DFT results

With r2SCAN, we obtain for LaRu3GeSi in P63/mmc (remark: doubtful: it includes the strain energy of another functional's geometry) a formation energy from the elements of -0.56 eV/atom.